{"compound": "tetragonal strontium titanate", "space_group": "I4/mcm", "system": "indium on the strontium site (InSr), 1 in 8", "method": "PET-OMat-S (machine-learned potential)", "remark": "doubtful: the cell's symmetry or starting geometry may have kept it from a lower structure", "substitution energy [eV]": 5.33}
{"compound": "Ca3PdIn3Ge2", "space_group": "P-62m", "system": "(10-10) surface plane, 12.6 Å film", "method": "DFT (PBEsol)", "electron work function [eV]": 3.27}
{"compound": "Y6Ru5Ag", "system": "(001) film, about 7 Å thick ({110} on the underlying cubic axes)", "method": "hybrid DFT (HSE06)", "density of states within about 0.2 eV of the Fermi energy [states/eV per atom]": 0.646}
{"compound": "Na3Ba2CaSb2Bi", "space_group": "Amm2", "method": "hybrid DFT (HSE06)", "reciprocal of the direction-averaged inverse hole effective mass [mₑ]": 0.304, "energy relative to the composition-weighted average of Na3Ba3Sb2Bi and Na3Ca3Sb2Bi in their P-62m forms [meV per atom]": 3.137}
{"compound": "SnSi3C", "space_group": "R3m", "system": "(11-20) surface plane, 5.5 Å film", "method": "DFT (r2SCAN)", "density of states within about 0.2 eV of the Fermi energy [states/eV per atom]": 0.233}
{"compound": "SrCa3Cu4", "space_group": "P3m1", "system": "nickel on the copper site (NiCu) (site 2 of 4), 1 in 16", "method": "r²SCAN+rVV10", "remark": "doubtful: it includes the strain energy of another functional's geometry", "substitution energy [eV]": 0.05}
{"compound": "vanadium aluminum carbide MAX phase", "space_group": "P6_3/mmc", "system": "tantalum on the vanadium site (Ta_V), 1 in 16", "method": "DFT (r2SCAN)", "substitution energy [eV]": 0.26}
{"compound": "ScGa2AlN4", "space_group": "Amm2", "system": "P substituting for N (next to 1 Al, 2 Ga and 1 Sc), 1 in 16", "method": "MACE-MPA-0 (machine-learned potential)", "substitution energy [eV]": 2.28}